Simulation summary

| compound | space group | functional | result |
|---|---|---|---|
| FeSc$_{3}$ | Pnma | DFT-r2SCAN | volume 21 Å³ per atom |
| NiPt$_{2}$Te$_{6}$ | C2/m | r2SCAN+rVV10 | interband ε2 (3 eV) 10; interband ε2 (5 eV) 9.6 |